Crystal  Space group  Functional  Noncollinear (NCL) energy gain ΔE vs. the lowest collinear (CL) state [meV per magnetic atom]  Stabilisation energy of non-collinear magnetic order at fixed crystal structure [meV per magnetic atom]  Noncoplanar energy gain ΔE vs. the lowest collinear or coplanar spin arrangement [meV per magnetic atom]  Stabilisation energy of the lowest-energy order found (collinear or non-collinear) with respect to the candidate's own magnetic order [meV per magnetic atom]  Angle between the nearest non-collinear spins [degrees]  net magnetisation per magnetic atom with non-collinear spins allowed [μ_B]
CsBi5Fe6O17  C2  r2SCAN+rVV10  10.8  7.9  1.3  10.8  125  0.00
Zn3Mn5O8  P63mc  r2SCAN+U  7.5  9.2  0.0  7.5  120  0.50